Simulation summary

Q: What does HSE06 at r²SCAN's lattice give for a N interstitial adjacent to substitutional B on the Ga site in wurtzite GaN (space group P63mc, no. 186) (charge -1, Cs symmetry)?
A: The bond length N-B (the shortest at the defect) is 1.445 Å.